trigonal GeSi2Sn (space group P3m1) by PBE -> a-axis lattice constant 4.117 angstrom, unit-cell parameter c 6.800 angstrom, density 4.118 g/cc, ⟨d_NN⟩ 2.488 angstrom, shortest Sn nearest-neighbour distance 2.565 angstrom, maximum first-shell bond length around tin 2.628 angstrom
monoclinic Ge2Sb2Te5 (GST-225) (space group Cm), +1.5% uniaxial deformation along [001] by r²SCAN -> a-axis lattice constant 13.71 angstrom, unit-cell parameter b 6.083 angstrom, unit-cell parameter c 9.719 angstrom, density 5.899 g/cc, ⟨d_NN⟩ 2.819 angstrom, shortest Te nearest-neighbour distance 2.709 angstrom [experimental value: unstrained Ge2Sb2Te5 (trigonal, P-3m1): density = 6.441 g/cm³ (X-ray density)]
tetragonal Mg3MnTe4 (space group P-4m2), biaxially strained by +0.75% in the (001) plane by PBE -> a-axis lattice constant 4.595 angstrom, unit-cell parameter c 12.77 angstrom, density 3.929 g/cc, ⟨d_NN⟩ 2.787 angstrom, shortest Mg nearest-neighbour distance 2.816 angstrom, maximum first-shell bond length around magnesium 2.823 angstrom
monoclinic Co3Pd (space group C2/m), nonmagnetic calculation by PBEsol -> a-axis lattice constant 8.246 angstrom, unit-cell parameter b 2.527 angstrom, unit-cell parameter c 4.360 angstrom, density 10.53 g/cc, ⟨d_NN⟩ 2.427 angstrom
trigonal Ge3Ni4Pt3Si (space group P3m1), biaxially strained by +1.6% in the (0001) plane by r²SCAN -> a-axis lattice constant 3.961 angstrom, density 11.27 g/cc, ⟨d_NN⟩ 2.426 angstrom, shortest Ni nearest-neighbour distance 2.305 angstrom, maximum first-shell bond length around nickel 2.830 angstrom
monoclinic GePdPt3Si3 (space group Pm) by LDA -> a-axis lattice constant 5.569 angstrom, unit-cell parameter b 3.580 angstrom, unit-cell parameter c 5.965 angstrom, density 11.85 g/cc, ⟨d_NN⟩ 2.421 angstrom, β (conventional cell) 90.14 deg
trigonal GeSi3 (space group P3m1), biaxially strained by -2.4% in the (0001) plane by PBE -> a-axis lattice constant 3.803 angstrom, unit-cell parameter c 19.47 angstrom, density 3.205 g/cc, ⟨d_NN⟩ 2.353 angstrom, shortest Si nearest-neighbour distance 2.341 angstrom, maximum first-shell bond length around silicon 2.420 angstrom
GaAlO3 (space group R32), at 5 GPa by PBE -> a-axis lattice constant 4.907 angstrom, unit-cell parameter c 13.26 angstrom, density 5.216 g/cc, ⟨d_NN⟩ 1.900 angstrom, shortest Al nearest-neighbour distance 1.874 angstrom, maximum first-shell bond length around aluminum 1.985 angstrom